DFT results

| Formula | Symmetry | System | Method | Remark | Equilibrium activation energy of diffusion by N vacancies, from its most stable site (Ti-rich) [eV] | Equilibrium activation energy of diffusion by N vacancies, from its most stable site (N-rich) [eV] |
|---|---|---|---|---|---|---|
| TiN | Fm-3m | dissolved Ga, rich limits set by the pure elements or spontaneous vacancies, ignoring other compounds | optB86b-vdW on r2SCAN geometries | the same calculation in r2SCAN missed its lab check | 3.74 | 11.28 |